DFT results

Crystal & Case & Theory & Remark & Final-state energy with products adsorbed, relative to reactants at infinite separation [eV] & ΔE_rxn (separated reactants → separated products) [eV] & Desorption energy E_des of the gas-phase product [eV] \\
\hline
amorphous HfO₂ surface with an OH density of 6.7 nm⁻² & reaction O-H* + SiCl4 → O-SiCl3* + HCl, supercell area of 1.19 nm² & HSE06-D3(BJ)//r²SCAN+rVV10 & not checked against measurements; one patch of a glass that a learned potential made & -1.38 & -1.03 & 0.35 \\